First-principles data

Task: estimate the r²SCAN+SOC result for cesium hexafluoroosmate(V) (R-3m).
Answer: max. atomic spin moment m_s 2.223 μ_B and largest magnitude of the atomic orbital moment μ_L 0.102 μ_B